Calculated properties

| formula | space group | system | method | remark | substitution energy [eV] |
|---|---|---|---|---|---|
| intermetallic Ni5AuAgIn5 | Cm | Pt dopant on a Ni site (site 1 of 3), 1 of 15 replaced | r2SCAN | - | -0.76 |
| BaCaMg | I4mm | Cu substituting for Mg, 1 in 9 | r2SCAN+SOC | doubtful: it includes the strain energy of another functional's geometry | 0.44 |
| intermetallic BaIr2In9 | P6/mmm | Zn dopant on an In site (10-fold site), 1 of 18 replaced | HSE06 | - | 0.25 |
| TaS2H | R3m | Se dopant on a S site (site 1 of 2), 1 of 14 replaced | LDA | doubtful: it includes the strain energy of another functional's geometry | 0.47 |